Within r²SCAN+rVV10//rev-vdW-DF2, C2H4 adsorbed on Si-terminated PtSi(011) (axes b < a < c) (remark: the same calculation in rev-vdW-DF2 missed its lab check) is found to have a ΔE_ads (negative for stable adsorption) of -2.14 eV and a ΔE_f [CH4(g)/H2(g) reference] of 0.48 eV.
Within HSE06-D3//r²SCAN+rVV10, N2 on clean monoclinic HfO2(-111) (coverage 0.76 per nm², intact) is found to have a binding energy to the surface (negative if bound) of -0.36 eV.
N2H4 on clean AlN(10-10) (coverage 1.08 per nm², intact) was studied in r²SCAN+rVV10 (remark: not checked against measurements), where its binding energy to the surface (negative if bound) equals -2.68 eV.
Within rev-vdW-DF2//r²SCAN+rVV10, SiH3(NiPr2) adsorbed on β-Si3N4(0001) with 6.0 F and 6.0 NH per nm² (coverage 0.67 per nm², intact) (remark: not checked against measurements) is found to have a binding energy to the surface (negative if bound) of -0.49 eV.
Within r²SCAN+rVV10//rev-vdW-DF2, HCHO adsorbed on Mo(110) (remark: the same calculation in rev-vdW-DF2 missed its lab check) is found to have a ΔE_ads (negative for stable adsorption) of -2.68 eV and a formation energy taking CH4(g), H2O(g) and H2(g) as reference states of -0.07 eV.
hexafluoroacetylacetone (enol) adsorbed on bare rutile SnO2(110) (coverage 0.78 per nm², intact) was studied in RPBE-D3//r²SCAN+rVV10 (remark: not checked against measurements; depends on the slab's thickness; at best metastable, as a reacted form is lower in r2SCAN+rVV10), where its binding energy to the surface (negative if bound) equals -1.21 eV.
N2 on hydroxylated wz-ZnO(10-10) (3.0 terminal OH, 3.0 bridging OH, 3.0 H2O per nm²) (coverage 0.75 per nm², intact) was studied in ωB97M-V//r²SCAN+rVV10 (remark: not checked against measurements), where its binding energy to the surface (negative if bound) equals -0.17 eV.
Within rev-vdW-DF2//r²SCAN+rVV10, HF adsorbed on bare zinc-blende ZnS(110) (coverage 0.82 per nm², intact) (remark: the same calculation in r2SCAN+rVV10 missed its lab check) is found to have a binding energy to the surface (negative if bound) of -0.52 eV.
Within ωB97M-V//r²SCAN+rVV10, GaMe3 adsorbed on fluorinated α-Al2O3(0001), with 15.3 bridging F per nm² (coverage 0.73 per nm², intact) (remark: not checked against measurements) is found to have a binding energy to the surface (negative if bound) of -0.42 eV.
Within RPBE-D3//r²SCAN+rVV10, BCl3 adsorbed on fluorinated monoclinic ZrO2(-111), with 18.0 F per nm² (coverage 0.75 per nm², intact) (remark: not checked against measurements; the surface is metastable, as it has a lower form; a bond of the surface opens) is found to have a binding energy to the surface (negative if bound) of 0.43 eV.
Within RPA+rSE@PBEsol//r²SCAN+rVV10, SiMe3Cl adsorbed on α-cristobalite SiO2(101) with 4.9 Si-CH3 per nm² (coverage 0.61 per nm², intact) (remark: not checked against measurements) is found to have a binding energy to the surface (negative if bound) of -0.30 eV.
Si2H6 adsorbed on OH-terminated amorphous InGaZnO4 (6.9 OH nm⁻²) (coverage 0.86 per nm², intact) was studied in rev-vdW-DF2//r²SCAN+rVV10 (remark: not checked against measurements; one small patch, and a learned potential made the glass; the surface is metastable, as it has a lower form; at best metastable, as a reacted form is lower in r2SCAN+rVV10), where its binding energy to the surface (negative if bound) equals -0.45 eV.
Within ωB97M-V//r²SCAN+rVV10, benzene adsorbed on bare Si(100), with buckled dimers (p(2×2)) (coverage 0.85 per nm², intact) (remark: the same calculation in r2SCAN+rVV10 missed its lab check) is found to have a binding energy to the surface (negative if bound) of -1.99 eV.
Within r²SCAN+rVV10 in VASP, O3 on fluorinated bixbyite Y2O3(111) (3.1 bridging F/nm²) (coverage 0.52 per nm², intact) (remark: not checked against measurements; the gap nearly closes, so it's sensitive to the cell and method) is found to have a binding energy to the surface (negative if bound) of -1.14 eV.
Within RPBE//rev-vdW-DF2, atomic I adsorbed on Si-terminated MnP-type RhSi(011) (axes b < a < c) (remark: the same calculation in rev-vdW-DF2 missed its lab check) is found to have a ΔE_ads (negative for stable adsorption) of -1.91 eV and a ΔE_f [HI(g)/H2(g) reference] of -0.88 eV.
Within RPBE-D3//r²SCAN+rVV10, TaCl5 on clean InP(110) (coverage 0.68 per nm², intact) (remark: the same calculation in r2SCAN+rVV10 missed its lab check) is found to have a binding energy to the surface (negative if bound) of -1.57 eV.
Within RPBE-D3//r²SCAN+rVV10, RuO4 adsorbed on bare bixbyite In2O3(111) (coverage 0.56 per nm², intact) (remark: not checked against measurements; the gap nearly closes, so it's sensitive to the cell and method) is found to have a binding energy to the surface (negative if bound) of -0.67 eV.
CH2CO on Zn-precovered Ir(111) (15.5 Zn/nm²) (1.03 nm² cell) was studied in r²SCAN+rVV10//rev-vdW-DF2 (remark: the same calculation in rev-vdW-DF2 missed its lab check on clean surfaces), where its ΔE_ads (negative for stable adsorption) equals -0.68 eV and its adsorption energy relative to that on the clean surface (positive = destabilized) equals 1.50 eV.
Within r²SCAN+rVV10//rev-vdW-DF2, the cyclo-CH2CH2CH2CHCH adsorption structure on Ru(0001) (remark: the same calculation in rev-vdW-DF2 missed its lab check) is found to have a ΔE_ads (negative for stable adsorption) of -1.85 eV and a ΔE_f [CH4(g)/H2(g) reference] of 3.58 eV.
surface-bound CH3C(CH3)NH on aluminum-terminated Al3Ta(110) was studied in RPBE//rev-vdW-DF2 (remark: the same calculation in rev-vdW-DF2 missed its lab check), where its ΔE_ads (negative for stable adsorption) equals -0.65 eV and its formation energy taking CH4(g), NH3(g) and H2(g) as reference states equals 2.83 eV.
Within r²SCAN+rVV10, MoO2Cl2 on fluorinated anatase TiO2(101) (5.2 terminal and 5.2 bridging F per nm²) (coverage 0.86 per nm², intact) (remark: not checked against measurements; at best metastable, as a reacted form is lower in r2SCAN+rVV10) is found to have a binding energy to the surface (negative if bound) of -0.45 eV.
atomic F adsorbed on W(110), with half a layer of O in threefold hollows (2×1) (coverage 0.88 per nm²) was studied in r²SCAN+rVV10 (remark: not checked against measurements), where its binding energy to the surface (negative if bound) equals -4.88 eV and its E(adsorbate/surface) − E(surface) − ½E(F2) equals -4.01 eV.
atomic Cl adsorbed on Si-terminated C54-TiSi2(111) precovered with 3.7 N(CH3)2 per nm² (1.36 nm² cell) was studied in r²SCAN+rVV10//rev-vdW-DF2 (remark: the same calculation in rev-vdW-DF2 missed its lab check on clean surfaces), where its ΔE_ads (negative for stable adsorption) equals -3.42 eV and its adsorption energy relative to that on the clean surface (positive = destabilized) equals -0.10 eV.
Within r²SCAN+rVV10, dimethylaluminium chloride on Ge(111) terminated by one Cl per top-layer Ge atom (coverage 0.80 per nm², intact) (remark: not checked against measurements; counts from the monomer, though the vapour can be largely dimers) is found to have a binding energy to the surface (negative if bound) of -0.38 eV.